a free-standing (101) film of 8 cation layers cut from polar orthorhombic (Pca21) Hf0.5Zr0.5O2 (polar axis c, Hf and Zr in alternate planes, at -3% biaxial strain, bare, faces named by its polarization as cut) was studied in r2SCAN+rVV10 (remark: not checked against measurements; the film left that phase as it relaxed, and what it became depends on the search), where its excess stress per face along the cell's 4.89 Å edge (positive if tensile) equals 0.37 N/m, its excess stress per face perpendicular to the cell's 4.89 Å edge (positive if tensile) equals 15.31 N/m and its magnitude of the shear excess stress per face along the cell's 4.89 Å edge equals 0.14 N/m.